Simulation summary

A free-standing 2D crystal of VCl3 (strained +1.2% along both in-plane axes) was studied in DFT (PBE), where its avg. NN distance rNN equals 2.389 Å, its thickness between the outermost atoms equals 2.712 Å, its minimum first-shell coordination distance d_min of Cl equals 2.389 Å and its longest Cl–X distance (X = first-shell neighbor) equals 2.389 Å.

Within DFT (PBEsol), MoCuCo2 (P4/mmm, tetragonal) (lattice fixed to that of TaCuCo2) is found to have an avg. NN distance rNN of 2.521 Å and an average Mo-site bond length (12 nearest neighbors) of 2.573 Å.

Within r2SCAN meta-GGA, Ti2CN (R-3m, rhombohedral) (strained +6.75% in shear between [0001] and [11-20]) is found to have an avg. NN distance rNN of 2.076 Å, a minimum first-shell coordination distance d_min of C of 2.092 Å and a longest C–X distance (X = first-shell neighbor) of 2.170 Å.

Within r2SCAN meta-GGA, ordered Ba0.5Sr0.5Zr0.5Ti0.5O3 (F-43m, cubic) (biaxially strained by +2% in the (001) plane, cell otherwise fixed) is found to have an avg. NN distance rNN of 2.188 Å, a minimum first-shell coordination distance d_min of O of 1.969 Å and a longest O–X distance (X = first-shell neighbor) of 2.129 Å.

SrLaGaO4 (I4mm, tetragonal) (biaxially strained by +1.5% in the (110) plane, cell otherwise fixed) was studied in DFT (PBEsol), where its avg. NN distance rNN equals 2.129 Å, its minimum first-shell coordination distance d_min of La equals 2.407 Å and its longest La–X distance (X = first-shell neighbor) equals 2.774 Å.

Within DFT-LDA, a free-standing 2D crystal of Sc2Se2Te (lattice fixed to that of Ga2Se2Te) is found to have an avg. NN distance rNN of 2.616 Å, a thickness between the outermost atoms of 6.684 Å and an average Sc-site bond length (3 nearest neighbors) of 2.538 Å.

Cu6AlSn (Pmm2, orthorhombic) (ε = +3% along [001], all other strain components zero) was studied in DFT (PBEsol), where its avg. NN distance rNN equals 2.568 Å, its minimum first-shell coordination distance d_min of Sn equals 2.659 Å and its longest Sn–X distance (X = first-shell neighbor) equals 2.752 Å.

Within DFT (PBEsol), FeCoPdAu (Pmmm) (+1.5% shear strain between [001] and [100]) is found to have an avg. NN distance rNN of 2.647 Å, a minimum first-shell coordination distance d_min of Co of 2.647 Å and a longest Co–X distance (X = first-shell neighbor) of 2.691 Å.

Li4Fe4As3Bi (P4mm) (-2.4% uniaxial strain along [001], other dimensions held) was studied in DFT (PBEsol), where its avg. NN distance rNN equals 2.454 Å, its minimum first-shell coordination distance d_min of Bi equals 2.560 Å and its longest Bi–X distance (X = first-shell neighbor) equals 2.733 Å.

Within rev-vdW-DF2, ordered W0.5Mo0.5Te2 (P-6m2, hexagonal) (biaxially strained by +3% in the (0001) plane, cell otherwise fixed) is found to have an avg. NN distance rNN of 2.763 Å, a minimum first-shell coordination distance d_min of Mo of 2.761 Å and a longest Mo–X distance (X = first-shell neighbor) of 2.761 Å.

Within r2SCAN meta-GGA, Zr2TiGeO8 (Cm) (+3% biaxial strain in the (100) plane, other dimensions held) is found to have an avg. NN distance rNN of 1.912 Å, a minimum first-shell coordination distance d_min of Ti of 1.816 Å and a longest Ti–X distance (X = first-shell neighbor) of 2.535 Å.

Within DFT (PBE), Pb2AlNbO6 (P4/mmm, tetragonal) (lattice fixed to that of Pb2RuNbO6) is found to have an avg. NN distance rNN of 2.144 Å and an average Al-site bond length (6 nearest neighbors) of 2.016 Å.

Cd2In2O5 (P-3m1) (on the lattice of Cd2Au2O5) was studied in PBE+D3(BJ), where its avg. NN distance rNN equals 2.245 Å and its average In-site bond length (6 nearest neighbors) equals 2.260 Å.

YAsSe2Te2 (P-6m2, hexagonal) (lattice fixed to that of YTaSe2Te2) was studied in PBE+D3(BJ), where its avg. NN distance rNN equals 2.862 Å and its average As-site bond length (6 nearest neighbors) equals 2.916 Å.

Within DFT (PBEsol), GeHfO4 (P2_1, monoclinic) (lattice fixed to that of GeTiO4) is found to have an avg. NN distance rNN of 1.806 Å and an average Hf-site bond length (4 nearest neighbors) of 1.935 Å.

Within r2SCAN meta-GGA, W3Nb3PtAg (Pmmm, orthorhombic) (lattice fixed to that of W3Mo3PtAg) is found to have an avg. NN distance rNN of 2.782 Å and an average Nb-site bond length (12 nearest neighbors) of 2.813 Å.

ordered Ga0.8Al0.2As (I-4, tetragonal) (biaxially strained by -2.4% in the (001) plane, cell otherwise fixed) was studied in DFT (PBEsol), where its avg. NN distance rNN equals 2.422 Å, its minimum first-shell coordination distance d_min of Ga equals 2.425 Å and its longest Ga–X distance (X = first-shell neighbor) equals 2.426 Å.

Within DFT (PBEsol), a free-standing 2D crystal of ordered AlSe0.5S0.5 (strained +1.5% along both in-plane axes) is found to have an avg. NN distance rNN of 2.398 Å, a thickness between the outermost atoms of 4.788 Å, a minimum first-shell coordination distance d_min of S of 2.355 Å and a longest S–X distance (X = first-shell neighbor) of 2.355 Å.

YSc3GaN5 (I4mm) (on the lattice of YSc3InN5) was studied in DFT (PBEsol), where its avg. NN distance rNN equals 2.168 Å and its average Ga-site bond length (6 nearest neighbors) equals 2.246 Å.

Na2O (Pnma) (+3% uniaxial strain along [100], other dimensions held) was studied in DFT (PBE), where its avg. NN distance rNN equals 2.384 Å, its minimum first-shell coordination distance d_min of Na equals 2.376 Å and its longest Na–X distance (X = first-shell neighbor) equals 2.543 Å.

ordered InP0.5As0.5 (P-4m2, tetragonal) (ε = +2.25% along [001], all other strain components zero) was studied in DFT (PBEsol), where its avg. NN distance rNN equals 2.596 Å, its minimum first-shell coordination distance d_min of In equals 2.581 Å and its longest In–X distance (X = first-shell neighbor) equals 2.640 Å.

A free-standing 2D crystal of HfSn2S5Se (strained +1.2% along both in-plane axes) was studied in DFT (PBEsol), where its avg. NN distance rNN equals 2.564 Å, its thickness between the outermost atoms equals 3.050 Å, its minimum first-shell coordination distance d_min of Sn equals 2.560 Å and its longest Sn–X distance (X = first-shell neighbor) equals 2.671 Å.

Within DFT (PBE), VWO5 (Pmn21) (on the lattice of SnWO5) is found to have an avg. NN distance rNN of 1.809 Å and an average V-site bond length (5 nearest neighbors) of 2.018 Å.

Within DFT (PBEsol), a sheet of TiZrNTe2 (+1.5% biaxial strain in its plane) is found to have an avg. NN distance rNN of 2.483 Å, a thickness between the outermost atoms of 6.308 Å, a minimum first-shell coordination distance d_min of Te of 2.799 Å and a longest Te–X distance (X = first-shell neighbor) of 2.935 Å.

Hf5NbC6 (C2/m, monoclinic) (biaxially strained by +2.4% in the (001) plane, cell otherwise fixed) was studied in r2SCAN meta-GGA, where its avg. NN distance rNN equals 2.323 Å, its minimum first-shell coordination distance d_min of Hf equals 2.334 Å and its longest Hf–X distance (X = first-shell neighbor) equals 2.369 Å.

A free-standing 2D crystal of ZnBiSbTe4 was studied in DFT (PBEsol), where its avg. NN distance rNN equals 2.930 Å, its thickness between the outermost atoms equals 10.55 Å, its a-axis length equals 4.224 Å and its average Zn-site bond length (6 nearest neighbors) equals 2.861 Å.

Within DFT (PBEsol), a free-standing 2D crystal of Sb2SeTe2 (strained +3.6% along both in-plane axes) is found to have an avg. NN distance rNN of 2.969 Å, a thickness between the outermost atoms of 6.960 Å, a minimum first-shell coordination distance d_min of Te of 3.006 Å and a longest Te–X distance (X = first-shell neighbor) of 3.161 Å.

Hf4VCN4 (R3m, rhombohedral) (lattice fixed to that of Hf4ZrCN4) was studied in DFT (PBE), where its avg. NN distance rNN equals 2.268 Å and its average V-site bond length (6 nearest neighbors) equals 2.223 Å.

Ba3AlAs3 (Cmce) (+2.25% shear strain between [010] and [001]) was studied in DFT (PBE), where its avg. NN distance rNN equals 2.881 Å, its minimum first-shell coordination distance d_min of As equals 2.530 Å and its longest As–X distance (X = first-shell neighbor) equals 2.553 Å.

Sn2GePb5 (Pmm2, orthorhombic) (biaxially strained by +3% in the (001) plane, cell otherwise fixed) was studied in DFT (PBEsol), where its avg. NN distance rNN equals 2.875 Å, its minimum first-shell coordination distance d_min of Sn equals 2.791 Å and its longest Sn–X distance (X = first-shell neighbor) equals 2.984 Å.

Within r2SCAN meta-GGA, Ni3Zn3Ge2 (Pmm2) (+1.12% shear strain between [001] and [010]) is found to have an avg. NN distance rNN of 2.490 Å, a minimum first-shell coordination distance d_min of Ni of 2.451 Å and a longest Ni–X distance (X = first-shell neighbor) of 2.764 Å.

ordered Sr0.5Ca0.5Cd2As2 (C2/m, monoclinic) (lattice fixed to that of SrCaCd4Sb4) was studied in r2SCAN meta-GGA, where its avg. NN distance rNN equals 2.949 Å and its average As-site bond length (7 nearest neighbors) equals 3.087 Å.